Calculations on C3HfTiW (P3m1) (lattice parameters set to HfWVC3 values) with DFT-PBEsol yield an average nearest-neighbor distance ⟨dNN⟩ of 2.162 Å and an average Ti-site bond length (6 nearest neighbors) of 2.150 Å.

With DFT-PBEsol, we obtain for C3TaTiV (I4mm) (lattice parameters set to TiTaNbC3 values) an average nearest-neighbor distance ⟨dNN⟩ of 2.133 Å and an average V-site bond length (6 nearest neighbors) of 2.189 Å.

Calculations on Cu2InY (Fm-3m) (lattice parameters set to YAg2In values) with DFT-PBEsol yield an average nearest-neighbor distance ⟨dNN⟩ of 2.978 Å and an average Cu-site bond length (8 nearest neighbors) of 2.978 Å.

With DFT-PBEsol, we obtain for AgNi (P-3m1) (lattice parameters set to RuNi values) an average nearest-neighbor distance ⟨dNN⟩ of 2.413 Å and an average Ag-site bond length (12 nearest neighbors) of 2.635 Å.

Calculations on Br3CsHg (Pm-3m) (lattice parameters set to CsCdBr3 values) with DFT-r2SCAN yield an average nearest-neighbor distance ⟨dNN⟩ of 3.002 Å and an average Hg-site bond length (6 nearest neighbors) of 2.772 Å.

With DFT-r2SCAN, we obtain for ordered TiNb0.5Ta0.5N2 (Cmmm) (lattice parameters set to Ti2NbVN4 values) an average nearest-neighbor distance ⟨dNN⟩ of 2.114 Å and an average Ta-site bond length (6 nearest neighbors) of 2.104 Å.

Calculations on δ-Al3Ni2 (P-3m1) (+3% uniaxial strain along [0001], other dimensions held) with DFT-PBEsol yield an average nearest-neighbor distance ⟨dNN⟩ of 2.449 Å, a shortest Ni–X distance (X in the first shell) of 2.424 Å and a longest Ni–neighbour distance in the first coordination sphere of 2.735 Å.

With DFT-PBEsol, we obtain for Ga2Se4Zn (I-4) (lattice parameters set to ZnIn2Se4 values) an average nearest-neighbor distance ⟨dNN⟩ of 2.478 Å and an average Ga-site bond length (4 nearest neighbors) of 2.472 Å.

Calculations on SeSr (Fm-3m) (lattice parameters set to CaSe values) with DFT-PBEsol yield an average nearest-neighbor distance ⟨dNN⟩ of 2.938 Å and an average Sr-site bond length (6 nearest neighbors) of 2.938 Å.

With DFT-PBEsol, we obtain for 6H-CSi (P63mc) (+3% uniaxial deformation along [0001], cell otherwise fixed) an average nearest-neighbor distance ⟨dNN⟩ of 1.896 Å, a shortest C–X distance (X in the first shell) of 1.895 Å and a longest C–neighbour distance in the first coordination sphere of 1.938 Å.

With DFT-PBEsol, we obtain for fluorite-type Ga2Pt (Fm-3m) (lattice parameters set to PtAl2 values) an average nearest-neighbor distance ⟨dNN⟩ of 2.553 Å and an average Ga-site bond length (4 nearest neighbors) of 2.553 Å.

Calculations on rock-salt LaS (Fm-3m) (-2.4% biaxial strain in the (001) plane, other dimensions held) with DFT-PBEsol yield an average nearest-neighbor distance ⟨dNN⟩ of 2.833 Å, a shortest S–X distance (X in the first shell) of 2.833 Å and a longest S–neighbour distance in the first coordination sphere of 2.903 Å.

Calculations on 211 MAX phase AlCNb2 (+3.6% uniaxial deformation along [0001], cell otherwise fixed) with DFT-PBEsol yield an average nearest-neighbor distance ⟨dNN⟩ of 2.370 Å, a shortest C–X distance (X in the first shell) of 2.181 Å and a longest C–neighbour distance in the first coordination sphere of 2.181 Å.

Calculations on H-phase AlNTi2 (-3% biaxial strain in (0001), no Poisson relaxation) with DFT-PBEsol yield an average nearest-neighbor distance ⟨dNN⟩ of 2.215 Å, a shortest N–X distance (X in the first shell) of 2.030 Å and a longest N–neighbour distance in the first coordination sphere of 2.030 Å.

Calculations on ordered AlP0.75Sb0.25 (R3m) (lattice parameters set to Al4P3As values) with DFT-r2SCAN yield an average nearest-neighbor distance ⟨dNN⟩ of 2.349 Å and an average Sb-site bond length (4 nearest neighbors) of 2.531 Å.

With DFT-PBEsol, we obtain for InN3Sc2 (I4/mmm) (+1.5% biaxial strain in (001), no Poisson relaxation) an average nearest-neighbor distance ⟨dNN⟩ of 2.228 Å, a shortest N–X distance (X in the first shell) of 2.194 Å and a longest N–neighbour distance in the first coordination sphere of 2.348 Å.

Calculations on Cr3Si-type CoV3 (lattice parameters set to V3Rh values) with DFT-PBEsol yield an average nearest-neighbor distance ⟨dNN⟩ of 2.429 Å and an average Co-site bond length (12 nearest neighbors) of 2.638 Å.

With DFT-PBEsol, we obtain for BLiO4Pb (I-4) (lattice parameters set to LiBGeO4 values) an average nearest-neighbor distance ⟨dNN⟩ of 1.586 Å and an average Pb-site bond length (4 nearest neighbors) of 2.044 Å.

With DFT-PBEsol, we obtain for CdGa2Se4 (I-4) (on the lattice of CdGa2S4) an average nearest-neighbor distance ⟨dNN⟩ of 2.397 Å and an average Se-site bond length (3 nearest neighbors) of 2.439 Å.

With DFT-PBEsol, we obtain for 4H-Ag (P63/mmc) (-4.5% biaxial strain in (0001), no Poisson relaxation) an average nearest-neighbor distance ⟨dNN⟩ of 2.725 Å, a shortest Ag–X distance (X in the first shell) of 2.725 Å and a longest Ag–neighbour distance in the first coordination sphere of 2.838 Å.

Calculations on Sr3NSb (Pm-3m) (on the lattice of Ca3NSb) with DFT-PBEsol yield an average nearest-neighbor distance ⟨dNN⟩ of 2.600 Å and an average Sr-site bond length (2 nearest neighbors) of 2.401 Å.

With DFT-PBEsol, we obtain for In2GaN3 (I4/mmm) (on the lattice of Sc2GaN3) an average nearest-neighbor distance ⟨dNN⟩ of 2.121 Å and an average In-site bond length (6 nearest neighbors) of 2.219 Å.

With DFT-PBEsol, we obtain for NiSb (P63/mmc) (lattice parameters set to NiAs values) an average nearest-neighbor distance ⟨dNN⟩ of 2.419 Å and an average Sb-site bond length (6 nearest neighbors) of 2.419 Å.

With DFT-PBEsol, we obtain for L12 Ga3Sc (lattice parameters set to ScAl3 values) an average nearest-neighbor distance ⟨dNN⟩ of 2.880 Å and an average Ga-site bond length (12 nearest neighbors) of 2.880 Å.

With DFT-PBEsol, we obtain for TlBiSe2 (R-3m) (on the lattice of TlBiS2) an average nearest-neighbor distance ⟨dNN⟩ of 2.933 Å and an average Se-site bond length (6 nearest neighbors) of 2.974 Å.

Calculations on AlBN2 (Pm) ([010]–[100] shear strain: +5.4%) with rev-vdW-DF2 yield an average nearest-neighbor distance ⟨dNN⟩ of 1.535 Å, a shortest B–X distance (X in the first shell) of 1.377 Å and a longest B–neighbour distance in the first coordination sphere of 1.377 Å.

With DFT-PBEsol, we obtain for Ti3Ta3Al2 (R32) (on the lattice of Ti3W3Al2) an average nearest-neighbor distance ⟨dNN⟩ of 2.564 Å and an average Ta-site bond length (14 nearest neighbors) of 2.893 Å.

Calculations on cubic CoSe2 (Pa-3) (on the lattice of RuSe2) with DFT-PBEsol yield an average nearest-neighbor distance ⟨dNN⟩ of 2.454 Å and an average Co-site bond length (6 nearest neighbors) of 2.454 Å.

With DFT-PBEsol, we obtain for SnSi7 (R3m) (on the lattice of GeSi7) an average nearest-neighbor distance ⟨dNN⟩ of 2.328 Å and an average Sn-site bond length (4 nearest neighbors) of 2.480 Å.

Calculations on Pt (Fm-3m) (+4.5% uniaxial strain along [110], other dimensions held) with DFT-PBEsol yield an average nearest-neighbor distance ⟨dNN⟩ of 2.770 Å, a shortest Pt–X distance (X in the first shell) of 2.770 Å and a longest Pt–neighbour distance in the first coordination sphere of 2.895 Å.

Calculations on ordered Cd0.5Zn0.5Se (P-4m2) (-3% uniaxial deformation along [001], cell otherwise fixed) with DFT-PBEsol yield an average nearest-neighbor distance ⟨dNN⟩ of 2.475 Å, a shortest Zn–X distance (X in the first shell) of 2.435 Å and a longest Zn–neighbour distance in the first coordination sphere of 2.435 Å.

With DFT-PBEsol, we obtain for As2Mg2Sr (P-3m1) (remark: doubtful) an average nearest-neighbor distance ⟨dNN⟩ of 2.770 Å and an average Mg-site bond length (4 nearest neighbors) of 2.681 Å.